We ran r2SCAN-D4//ωB97X-D3(BJ) on gaseous MoCp(allyl)⁺ (quartet, cation of: (allyl)(cyclopentadienyl)molybdenum) (remark: a ground state's spin is unsure) and found that its electronic energy of the doublet relative to the quartet is 0.02 eV. We ran ωB97M-V//ωB97X-D3(BJ) on gaseous RuF2(CO)2⁺ (quartet, cation of: dicarbonyldifluororuthenium) and found that its electronic energy of the doublet relative to the quartet is 0.49 eV. When gaseous MoH2Cl2⁺ (quartet, rearranged, cation of: dichlorodihydridomolybdenum) is calculated with B2GP-PLYP-D3(BJ)//ωB97X-D3(BJ) (remark: a ground state's spin is unsure), the electronic energy of the doublet relative to the quartet is -0.01 eV. We ran r2SCAN-D4//ωB97X-D3(BJ) on gaseous RhOBr⁻ (quartet, anion of: bromooxorhodium) (remark: the doublet is spin-contaminated, so the true gap may differ much) and found that its electronic energy of the doublet relative to the quartet is 0.16 eV. When gaseous FeBr2(CO)2⁻ (quartet, anion of: dibromodicarbonyliron) is calculated with B2GP-PLYP-D3(BJ)//ωB97X-D3(BJ) (remark: spin-contaminated), the electronic energy of the doublet relative to the quartet is 0.33 eV. We ran B2GP-PLYP-D3(BJ)//ωB97X-D3(BJ) on gaseous ZrCp (name: (cyclopentadienyl)zirconium) (remark: the doublet is spin-contaminated, so the true gap may differ much; a ground state's spin is unsure) and found that its electronic energy of the doublet relative to the quartet is 0.08 eV. When gaseous RuCl2(CO)⁺ (quartet, cation of: carbonyldichlororuthenium) is calculated with ωB97M-V//ωB97X-D3(BJ) (remark: a ground state's spin is unsure), the electronic energy of the doublet relative to the quartet is 0.11 eV. When gaseous Ti(NEt2) (name: (diethylamido)titanium) is calculated with PBE0-D3(BJ)//ωB97X-D3(BJ) (remark: the doublet is spin-contaminated, so the true gap may differ much; a ground state's spin is unsure), the electronic energy of the doublet relative to the quartet is 0.37 eV. We ran ωB97M-V//ωB97X-D3(BJ) on gaseous WS2⁻ (quartet, anion of: tungsten disulfide) (remark: the doublet is spin-contaminated, so the true gap may differ much) and found that its electronic energy of the doublet relative to the quartet is 0.26 eV. We ran r2SCAN-D4//ωB97X-D3(BJ) on gaseous ReS2 (name: rhenium disulfide) (remark: the doublet is spin-contaminated, so the true gap may differ much) and found that its electronic energy of the doublet relative to the quartet is 0.33 eV. We ran r2SCAN-D4//ωB97X-D3(BJ) on gaseous Co(NH2)(chd)⁻ (quartet, anion of: amido(1,3-cyclohexadiene)cobalt) (remark: the doublet is spin-contaminated, so the true gap may differ much; a ground state's spin is unsure) and found that its electronic energy of the doublet relative to the quartet is -0.33 eV. We ran ωB97M-V//ωB97X-D3(BJ) on gaseous Fe(C6H6)⁻ (quartet, anion of: (benzene)iron) (remark: the doublet is spin-contaminated, so the true gap may differ much; a ground state's spin is unsure; spin-contaminated) and found that its electronic energy of the doublet relative to the quartet is 0.14 eV. When gaseous Co(NH2)(chd)⁺ (quartet, cation of: amido(1,3-cyclohexadiene)cobalt) is calculated with PBE0-D3(BJ)//ωB97X-D3(BJ) (remark: the doublet is spin-contaminated, so the true gap may differ much; a ground state's spin is unsure), the electronic energy of the doublet relative to the quartet is 0.13 eV. When gaseous TaHF (name: fluorohydridotantalum) is calculated with r2SCAN-D4//ωB97X-D3(BJ) (remark: the doublet is spin-contaminated, so the true gap may differ much; a ground state's spin is unsure), the electronic energy of the doublet relative to the quartet is 0.10 eV. We ran B2GP-PLYP-D3(BJ)//ωB97X-D3(BJ) on gaseous WH2Cl2⁻ (quartet, anion of: dichlorodihydridotungsten) (remark: the doublet is spin-contaminated, so the true gap may differ much) and found that its electronic energy of the doublet relative to the quartet is 0.40 eV. When gaseous VO(OMe)⁻ (quartet, anion of: methoxooxovanadium) is calculated with ωB97M-V//ωB97X-D3(BJ) (remark: the doublet is spin-contaminated, so the true gap may differ much), the electronic energy of the doublet relative to the quartet is 0.34 eV.